crystal; space group; case; method; remark; E_vac − E_CBM [eV]; observed
Al2GaAs3; P3m1, no. 156; (11-20)-oriented surface, 8.0 Å slab; PBE; -; 4.18; -
LaYO3; P-3m1, no. 164; (11-20)-oriented surface, 5.7 Å slab; PBE; -; 0.80; -
SnGe2S3; P3m1, no. 156; (11-20)-oriented surface, 5.8 Å slab; LAK; -; 3.79; -
Bi2TeSe2; C2/m; sheet, 2 layers; LDA; -; 5.10; -
MgZn4S5; Imm2; (100) surface, 5.7 Å film; PBEsol; -; 3.51; -
InSbSe3; -; two-dimensional (2D) nanosheet; HSE06; doubtful; 4.41; -
cubic K2SiF6; Fm-3m, no. 225; (110)-oriented surface, 11.4 Å slab; HSE06@PBE; -; 1.12; -
SnPtTeSSe2; -; neutral Se on the Pt site in a sheet, cell size N_atoms = 36; r²SCAN; doubtful; 4.43; -
HfZrO4; Pmmn; (100) surface, 3.6 Å film; PBEsol; -; 2.47; -
BAs; P3m1, no. 156; two-dimensional (2D) nanosheet, layer count 1; PW91; -; 4.19; -
bct C; I4/mmm, no. 139; (101)-oriented surface, 4.3-Å-thick slab passivated with hydrogen; LDA; -; 1.15; -
Ga2AlPAs2; P3m1, no. 156; (11-20)-oriented surface, 10.0 Å slab; HSE06@PBE; -; 4.08; -
WMoS3Se; Pm; sheet, 1 layer; PBE+D3(BJ); doubtful; 4.19; -
MoWSe4; -; Cr dopant on a W site in a sheet, Cr doping level: 25%; PBEsol; doubtful; 4.00; -
Ga2TeSe; -; two-dimensional (2D) nanosheet; PBEsol; doubtful; 4.18; -
TiSnO4; Cmmm, no. 65; (010)-oriented surface, 6.7 Å slab; PBE; -; 5.22; -
Bi2BrI5; Cm; sheet, 1 layer; r2SCAN+D4; doubtful; 3.92; -
Bi2Sb2SeTe2S3; -; two-dimensional (2D) nanosheet; PBE; -; 4.94; -
BaSrPI; R3m, no. 160; (11-20)-oriented surface, 9.2 Å slab; LDA; -; 2.30; -
wurtzite BP; -; (11-20)-oriented surface, 11.2 Å slab; PBEsol; -; 4.59; -
GaAl3N3P; P3m1, no. 156; (11-20)-oriented surface, 6.6 Å slab; revPBE; -; 3.51; -
ZnSnBr6; R3; sheet, 1 layer; PBE+D3; -; 5.45; -
GeSiO4; C2221; (110) surface, 5.1 Å film; PBE; -; 4.24; -
quartz (SiO2); P3221, no. 154; (0001)-oriented surface, 7.4 Å slab; HSE06@PBE; -; 4.42; SiO2 (amorphous): electron affinity = 0.9 eV (300 K, approximate)